First-principles data

[LC-ωPBE-D3(BJ)/SMD//B3LYP-D4] water-only wet etch step on an oxidized Sn nitride surface (cluster SnF3-NHSn(OH)3, Sn-N bond hydrolyzed), hydrolytic cleavage in neat water with 3 additional explicit waters (remark: this method missed its lab check; the change with temperature is unreliable; the metal has fewer neighbors than in many solids, so may react far more easily than its film; the metal may hold too few waters; ωB97M-V's barriers on metals are below measured ones; forms with a further bridge, which can be much lower, were left out): log10 of the Eyring rate per bond in s⁻¹ (80 °C, in pure water) = -0.7, log10 of the Eyring rate per bond in s⁻¹ (160 °C, in pure water) = 1.9
[ωB97M-V/C-PCM//B3LYP-D4] aqueous-phase scission of the zinc–tellurium bond in Zn(OH)(H2O)2-TeH (a molecular model for ZnTe) by the OH⁻ ion, hydrolytic pathway, 1 M etchant, 3 added explicit waters (remark: this method missed its lab check; the change with temperature is unreliable; the metal has fewer neighbors than in many solids, so may react far more easily than its film; the metal may hold too few waters; ωB97M-V's barriers on metals are below measured ones): log10 of the Eyring rate per bond in s⁻¹ (80 °C, 1 mol/L of etchant) = 6.2
[LC-ωPBE-D3(BJ)/SMD//B3LYP-D4] aqueous cleavage of the Si-H bond of SiH(CH3)2-H (a cluster model of hydrogen-rich SiC or SiCO) by water, direct pathway with no adduct intermediate, in pure water, 3 extra water molecules treated explicitly (remark: this method missed its lab check; the change with temperature is unreliable): log10 of the Eyring rate per bond in s⁻¹ (80 °C, in pure water) = -10.3, log10 of the Eyring rate per bond in s⁻¹ (160 °C, in pure water) = -7.5
[PBE0-D3(BJ)/SMD//B3LYP-D4] the aqueous cleavage of the Hf-O bond of HfF3-OHf(OH)3 (a cluster model of HfO2) by HF with H3O⁺, 3 further explicit waters, etchant at 1 mol/L, its parts already together, a path on which the metal first binds the new group (remark: this method missed its lab check; the change with temperature is unreliable; the metal has fewer neighbors than in many solids, so may react far more easily than its film; the metal may hold too few waters; ωB97M-V's barriers on metals are below measured ones; forms with a further bridge, which can be much lower, were left out): log10 of the Eyring rate per bond in s⁻¹ (80 °C, 1 mol/L of preassociated etchant) = 5.7
[r2SCAN-D4/SMD//B3LYP-D4] the aqueous cleavage of the Si-Ge bond of Si(OH)-Ge at a corner of a ten-atom cage cut from silicon and capped with H, as on a (111) face, with Si elsewhere (a cluster model of SiGe) by OH⁻, 3 further explicit waters, etchant at 1 mol/L, direct path with no adduct (remark: this method missed its lab check; the change with temperature is unreliable; ωB97M-V's barriers for Ge and SiGe are far above those from measured etch rates): log10 of the Eyring rate per bond in s⁻¹ (80 °C, 1 mol/L of etchant) = 3.1
[r2SCAN-D4/SMD//B3LYP-D4] the aqueous cleavage of the Si-Si bond of SiH(SiH3)(OH)-SiH3 (a cluster model of silicon) by water (helped by NH3), 3 further explicit waters, etchant at 1 mol/L, associative path (remark: this method missed its lab check; the change with temperature is unreliable): log10 of the Eyring rate per bond in s⁻¹ (80 °C, 1 mol/L of etchant) = 3.6
[ωB97M-V/C-PCM//B3LYP-D4] aqueous-phase scission of the titanium–oxygen bond in Ti(OH)3-OTi(OH)3 (a molecular model for TiO2) by the HF2⁻ ion, 4 additional explicit H₂O, etchant at 1 mol L⁻¹, path starting with binding of the new group at the metal center (remark: this method missed its lab check; the change with temperature is unreliable; the metal has fewer neighbors than in many solids, so may react far more easily than its film; the metal may hold too few waters; ωB97M-V's barriers on metals are below measured ones; forms with a further bridge, which can be much lower, were left out): log10 of the Eyring rate per bond in s⁻¹ (80 °C, 1 mol/L of etchant) = 6.6
[PBE0-D3(BJ)/SMD//B3LYP-D4] the aqueous cleavage of the Si-O bond of Si(OH)3-OSi(OH)2F (a cluster model of SiO2) by water (helped by H3PO4), 3 further explicit waters, etchant at 1 mol/L, associative path (remark: this method missed its lab check; the change with temperature is unreliable): log10 of the Eyring rate per bond in s⁻¹ (80 °C, 1 mol/L of etchant) = 1.6, log10 of the Eyring rate per bond in s⁻¹ (160 °C, 1 mol/L of etchant) = 1.5
[ωB97M-V/C-PCM//B3LYP-D4] aqueous-phase reaction of H2O with SiH2(SiH3)-SiH3 (Si cluster model) that breaks the Si-Si bond, 1 further explicit water, in pure water, direct path with no adduct (remark: this method missed its lab check; the change with temperature is unreliable): log10 of the Eyring rate per bond in s⁻¹ (80 °C, in pure water) = -12.1, log10 of the Eyring rate per bond in s⁻¹ (160 °C, in pure water) = -8.7
[ωB97M-V/C-PCM//B3LYP-D4] attack of aqueous OH⁻, accompanied by N(CH3)4⁺, that breaks the Ge–Ge bond of the Ge cluster model Ge(GeH3)2(OH)-GeH3, 3 extra explicit H2O, [preassociated etchant] = 1 M, direct route, no adduct (remark: this method missed its lab check; the change with temperature is unreliable; ωB97M-V's barriers for Ge and SiGe are far above those from measured etch rates): log10 of the Eyring rate per bond in s⁻¹ (80 °C, 1 mol/L of preassociated etchant) = 0.0
[r2SCAN-D4/SMD//B3LYP-D4] the aqueous cleavage of the Si-Br bond of Si(SiH3)3-Br (a cluster model of silicon after a halogen's etch) by HO2⁻ (keeping its O-O bond), 3 further explicit waters, etchant at 1 mol/L, associative path (remark: this method missed its lab check; the change with temperature is unreliable; rough, as its top isn't a saddle): log10 of the Eyring rate per bond in s⁻¹ (80 °C, 1 mol/L of etchant) = 8.7
[LC-ωPBE-D3(BJ)/SMD//B3LYP-D4] aq. Br2 oxidation of GeH2(OH)-TeGeH3 (Ge-Te bond, GeTe cluster model), 1 M etchant, +3 explicit H2O, multi-step oxidation (remark: this method missed its lab check; the change with temperature is unreliable): log10 of the Eyring rate per bond in s⁻¹ (80 °C, 1 mol/L of etchant) = 7.5
[LC-ωPBE-D3(BJ)/SMD//B3LYP-D4] reaction of HF(aq) with the low-k SiOCH model cluster Si(CH3)(OH)2-OSiH3 that cleaves the Si–O bond, explicit solvation by 4 further H2O, 1 mol dm⁻³ etchant, by an associative mechanism (remark: this method missed its lab check; the change with temperature is unreliable): log10 of the Eyring rate per bond in s⁻¹ (80 °C, 1 mol/L of etchant) = 0.7
[DLPNO-CCSD(T)/CBS//B3LYP-D4 plus ωB97M-V/SMD solvation] aqueous reaction of H3PO4 with Si(NH2)3–NH2 (a molecular model of silicon nitride) to cleave the Si–N linkage, microsolvated with 1 extra H2O, 1 mol·L⁻¹ etchant, associative (via adduct) (remark: this method missed its lab check; the change with temperature is unreliable; ωB97M-V's Si-N barriers are far below those from measured etch rates): log10 of the Eyring rate per bond in s⁻¹ (80 °C, 1 mol/L of etchant) = 7.1, log10 of the Eyring rate per bond in s⁻¹ (160 °C, 1 mol/L of etchant) = 8.6
[LC-ωPBE-D3(BJ)/SMD//B3LYP-D4] aqueous cleavage of the Si-O bond of SiF3-OAl(OH)3⁻ (a cluster model of a silicate of Al) by HF with H3O⁺, with 3 extra water molecules treated explicitly, 1 mol L⁻¹ preassembled etchant, via an associative pathway (remark: this method missed its lab check; the change with temperature is unreliable; the metal has fewer neighbors than in many solids, so may react far more easily than its film; the metal may hold too few waters; forms with a further bridge, which can be much lower, were left out): log10 of the Eyring rate per bond in s⁻¹ (80 °C, 1 mol/L of preassociated etchant) = 6.2
[LC-ωPBE-D3(BJ)/SMD//B3LYP-D4] HO2⁻-mediated Ge–Ge bond oxidation of the Ge model cluster GeH2(GeH3)–GeH3 in water, one-step oxidation pathway at c_etchant = 1 M, model with 2 additional explicit H₂O (remark: this method missed its lab check; the change with temperature is unreliable; ωB97M-V's barriers for Ge and SiGe are far above those from measured etch rates): log10 of the Eyring rate per bond in s⁻¹ (80 °C, 1 mol/L of etchant) = -10.9
[LC-ωPBE-D3(BJ)/SMD//B3LYP-D4] the aqueous cleavage of the Ta-O bond of TaO(OH)2-OTaO(OH)2 (a cluster model of Ta2O5) by H3PO4, no further explicit waters, etchant at 1 mol/L, a path on which the metal first binds the new group (remark: this method missed its lab check; the change with temperature is unreliable; the metal has fewer neighbors than in many solids, so may react far more easily than its film; the metal may hold too few waters; ωB97M-V's barriers on metals are below measured ones; forms with a further bridge, which can be much lower, were left out): log10 of the Eyring rate per bond in s⁻¹ (80 °C, 1 mol/L of etchant) = 2.7, log10 of the Eyring rate per bond in s⁻¹ (160 °C, 1 mol/L of etchant) = 4.3
[PBE0-D3(BJ)/SMD//B3LYP-D4] aqueous cleavage of the Si-O bond of Si(OSiH3)2(CH3)-OSiH3 (a cluster model of a low-k organosilicate) by water (helped by F⁻), explicit solvation by 3 further H2O, 1 mol dm⁻³ etchant, by an associative mechanism (remark: this method missed its lab check; the change with temperature is unreliable): log10 of the Eyring rate per bond in s⁻¹ (80 °C, 1 mol/L of etchant) = -2.5
[DLPNO-CCSD(T)/CBS//B3LYP-D4 plus ωB97M-V/SMD solvation] aqueous reaction of HF with Si(NH2)3–NH2 (a molecular model of silicon nitride) to cleave the Si–N linkage, explicit solvation by 4 further H2O, 1 mol dm⁻³ etchant, by an associative mechanism (remark: this method missed its lab check; the change with temperature is unreliable; ωB97M-V's Si-N barriers are far below those from measured etch rates): log10 of the Eyring rate per bond in s⁻¹ (80 °C, 1 mol/L of etchant) = 8.6
[PBE0-D3(BJ)/SMD//B3LYP-D4] the aqueous oxidation of the Si-H bond of SiH(CH3)2-H (a cluster model of hydrogen-rich SiC or SiCO) by H2O2, 3 further explicit waters, etchant at 1 mol/L, one-step oxidation (remark: this method missed its lab check; the change with temperature is unreliable): log10 of the Eyring rate per bond in s⁻¹ (80 °C, 1 mol/L of etchant) = -9.2
[PBE0-D3(BJ)/SMD//B3LYP-D4] wet-etch step in which HF in water breaks the W-O bond of the WO3 cluster model WO2(OH)-OWO2OH, 3 additional explicit H₂O, etchant at 1 mol L⁻¹, path starting with binding of the new group at the metal center (remark: this method missed its lab check; the change with temperature is unreliable; the metal has fewer neighbors than in many solids, so may react far more easily than its film; the metal may hold too few waters; ωB97M-V's barriers on metals are below measured ones; forms with a further bridge, which can be much lower, were left out): log10 of the Eyring rate per bond in s⁻¹ (80 °C, 1 mol/L of etchant) = 6.1
[PBE0-D3(BJ)/SMD//B3LYP-D4] aqueous-phase scission of the germanium–oxygen bond in Ge(OH)3-OGe(OH)3 (a molecular model for GeO2) by the HF2⁻ ion, explicit solvation by 2 further H2O, 1 mol dm⁻³ etchant, by an associative mechanism (remark: this method missed its lab check; the change with temperature is unreliable): log10 of the Eyring rate per bond in s⁻¹ (80 °C, 1 mol/L of etchant) = 8.9
[r2SCAN-D4/SMD//B3LYP-D4] attack of aqueous HF2⁻, accompanied by NH4⁺, that breaks the Ge–Ge bond of the Ge cluster model GeH(GeH3)2-GeH3, 3 extra explicit H2O, [preassociated etchant] = 1 M, direct route, no adduct (remark: this method missed its lab check; the change with temperature is unreliable; rough, as its top isn't a saddle; ωB97M-V's barriers for Ge and SiGe are far above those from measured etch rates): log10 of the Eyring rate per bond in s⁻¹ (80 °C, 1 mol/L of preassociated etchant) = -11.8
[PBE0-D3(BJ)/SMD//B3LYP-D4] aqueous HF-assisted peracetic acid oxidation of the Si-Si bond of Si(SiH3)3-SiH3, a cluster model for silicon, multi-step oxidation pathway, 3 extra explicit waters, 1 mol L⁻¹ pre-associated etchant (remark: this method missed its lab check; the change with temperature is unreliable): log10 of the Eyring rate per bond in s⁻¹ (80 °C, 1 mol/L of preassociated etchant) = -4.2